Computed values

Ga$_{2}$Co$_{2}$Sr [I4/mmm, no. 139] by DFT (PBEsol) → bulk modulus 72 GPa
ordered Cs$_{0.5}$K$_{1.5}$AgSb [Pm, no. 6] by PET-OMat-S+D3(BJ) (machine-learned potential) → bulk modulus 18 GPa
MnNb$_{5}$ [Cmmm, no. 65] by PET-OMat-S (machine-learned potential) → bulk modulus 180 GPa
Ga$_{4}$Al$_{2}$As$_{3}$Sb$_{3}$ [P3m1, no. 156] by PET-OMat-S+D3(BJ) (machine-learned potential) → bulk modulus 59 GPa
NiCoBaAs$_{2}$ [I-4m2, no. 119] by SevenNet-0 (machine-learned potential) → bulk modulus 69 GPa
BiCuSrSe$_{3}$ [P2$_{1}$/m, no. 11] by PET-OMAD-S+D3(BJ) (machine-learned potential) → bulk modulus 49 GPa
PbGe3O8 [P2/m] by PET-MAD-S 1.6 (machine-learned potential) → bulk modulus 207 GPa
GaZnLa$_{2}$ [Pmm2, no. 25] by hybrid DFT (HSE06) → bulk modulus 38 GPa
MoAlNb$_{2}$ [P4/mmm, no. 123] by MACE-MPA-0 (machine-learned potential) → bulk modulus 166 GPa
ordered Zn$_{0.25}$Cd$_{0.75}$SbP [P1, no. 1] by MACE-MPA-0 (machine-learned potential) → bulk modulus 32 GPa
VMoSi2C4 [P3m1] by DFT (PBEsol) → bulk modulus 224 GPa
Mn$_{4}$ZrSc [F-43m, no. 216] by DFT (r2SCAN) (remark: doubtful: the cells may be in different spin or electronic states, so their differences needn't come from the stated change) → bulk modulus 81 GPa
Sc$_{2}$TeSeH$_{2}$ [P-6m2, no. 187] by DFT (PBEsol) → bulk modulus 92 GPa
ordered Cd$_{0.5}$Hg$_{0.5}$S [I-42d, no. 122] by DFT (r2SCAN) → bulk modulus 60 GPa
ordered Ba$_{0.5}$Sr$_{0.5}$WO$_{4}$ [I-4, no. 82] by DFT (PBEsol) → bulk modulus 66 GPa
Cu$_{3}$Pt$_{2}$Co [Cmcm, no. 63] by MACE-MPA-0 (machine-learned potential) → bulk modulus 175 GPa
ordered AlSb$_{0.25}$As$_{0.75}$ [Pm-3m, no. 221] by DFT (PBEsol) → bulk modulus 81 GPa
ordered Sn$_{0.25}$Ge$_{0.5}$Si$_{0.25}$Se$_{2}$ [P-4, no. 81] by PET-OMat-S (machine-learned potential) → bulk modulus 14 GPa
Cu$_{2}$SrGeS$_{2}$Se$_{2}$ [C2, no. 5] by PET-OMat-S (machine-learned potential) → bulk modulus 37 GPa
ordered PdSi$_{0.5}$Ge$_{0.5}$S$_{4}$ [P-1, no. 2] by PET-OMAD-S+D3(BJ) (machine-learned potential) → bulk modulus 57 GPa
Hf2RuCu [Fm-3m] by hybrid DFT (HSE06) → bulk modulus 168 GPa
AgPdNb$_{4}$ [Cmmm, no. 65] by DFT (PBEsol) → bulk modulus 185 GPa
ZnCu$_{2}$Hf$_{3}$ [P4/mmm, no. 123] by PET-OMat-S (machine-learned potential) → bulk modulus 119 GPa
ordered Mg$_{0.5}$Cd$_{0.5}$O [R3m, no. 160] by DFT (PBEsol) → bulk modulus 108 GPa
ordered Hf$_{1.5}$Ti$_{0.5}$CN [P-6m2, no. 187] by DFT (PBEsol) → bulk modulus 254 GPa
In$_{4}$GeO$_{8}$ [C2/m, no. 12] by MACE-MPA-0 (machine-learned potential) → bulk modulus 77 GPa
Al$_{2}$AgLiTe$_{4}$ [I-4, no. 82] by PET-OMAD-S (machine-learned potential) → bulk modulus 37 GPa
Sc2TiO5 [Cmcm] by DFT (PBEsol) → bulk modulus 173 GPa
ordered YPd$_{2}$Al$_{0.5}$Ga$_{1.5}$ [Amm2, no. 38] by MACE-MPA-0 (machine-learned potential) → bulk modulus 82 GPa
BeMn$_{3}$Ta$_{2}$ [R-3m, no. 166] by hybrid DFT (HSE06) → bulk modulus 259 GPa
Cd$_{2}$Tl$_{3}$Cl$_{7}$ [I4/mmm, no. 139] by optB88-vdW → bulk modulus 28 GPa
GaAlIn2As2PSb [Pm] by DFT (PBEsol) → bulk modulus 59 GPa